Within r2SCAN meta-GGA, L11 PtAg (R-3m) is found to have an optical dielectric constant (real part, 633 nm) of -8.7 and an imaginary part of the dielectric function at 633 nm of 15.
Nb₂RhGa₃ (No. 194) was studied in r2SCAN meta-GGA, where its optical dielectric constant (real part, 633 nm) equals 2.8 and its imaginary part of the dielectric function at 633 nm equals 20.
Zr₃Al₃C (No. 227) was studied in r2SCAN meta-GGA, where its optical dielectric constant (real part, 633 nm) equals 8.4 and its imaginary part of the dielectric function at 633 nm equals 17.
Within r2SCAN meta-GGA, LaRh₄In (No. 216) is found to have an optical dielectric constant (real part, 633 nm) of -7.5 and an imaginary part of the dielectric function at 633 nm of 26.
CaLaAgSn (No. 216) was studied in r2SCAN meta-GGA, where its optical dielectric constant (real part, 633 nm) equals 7.9 and its imaginary part of the dielectric function at 633 nm equals 17.
Sc₃NiPd₂ (No. 164) was studied in r2SCAN meta-GGA, where its optical dielectric constant (real part, 633 nm) equals -3.8 and its imaginary part of the dielectric function at 633 nm equals 7.7.
Pd6AuBi2 (C2/m) was studied in r2SCAN meta-GGA, where its optical dielectric constant (real part, 633 nm) equals -4.6 and its imaginary part of the dielectric function at 633 nm equals 19.
Ni₂FeGe (No. 123) was studied in r2SCAN meta-GGA, where its optical dielectric constant (real part, 633 nm) equals -7.0 and its imaginary part of the dielectric function at 633 nm equals 37.
Within r2SCAN meta-GGA, GdRhPt (No. 74) is found to have an optical dielectric constant (real part, 633 nm) of -3.8 and an imaginary part of the dielectric function at 633 nm of 29.
Within r2SCAN meta-GGA, Y₄ZnN₂S (No. 187) is found to have an optical dielectric constant (real part, 633 nm) of 0.56 and an imaginary part of the dielectric function at 633 nm of 6.2.
Within r2SCAN meta-GGA, Ag3In2Ga (Cmcm) is found to have an optical dielectric constant (real part, 633 nm) of -25 and an imaginary part of the dielectric function at 633 nm of 19.
Ca₃Mg₂Sn₄ (No. 12) was studied in r2SCAN meta-GGA, where its optical dielectric constant (real part, 633 nm) equals 15 and its imaginary part of the dielectric function at 633 nm equals 23.
Within r2SCAN meta-GGA, Y₄C₂TeS (No. 187) is found to have an optical dielectric constant (real part, 633 nm) of 8.9 and an imaginary part of the dielectric function at 633 nm of 6.1.
Zr5SnSb3 (P63/mcm) was studied in r2SCAN meta-GGA, where its optical dielectric constant (real part, 633 nm) equals -0.20 and its imaginary part of the dielectric function at 633 nm equals 18.
AgPd₄Se₈ (No. 216) was studied in r2SCAN meta-GGA, where its optical dielectric constant (real part, 633 nm) equals 3.5 and its imaginary part of the dielectric function at 633 nm equals 22.
Within r2SCAN meta-GGA, LaRuAl₁₁ (No. 12) is found to have an optical dielectric constant (real part, 633 nm) of -17 and an imaginary part of the dielectric function at 633 nm of 31.